DFT results

[PBEsol ΔSCF on r2SCAN+rVV10 geometries] low-cristobalite SiO2 (101) facet terminated by single silanols at 4.9/nm², C atom (in C2H7Cl2HfN2; bonded to 3 H and N; one of 2 alike) of the adsorbed product of the step O-HfCl3* + Me2NNH2 → O-HfCl2(NHNMe2)* + HCl (earlier: HfCl4 binds at O-H and loses Cl as HCl), coverage 0.61 per nm² (remark: its lab check passed, but had no case like this; the product may have lower forms): C 1s BE (vs. E_vac of the adsorbate-free surface, one-point calibration to experiment) = 290.87 eV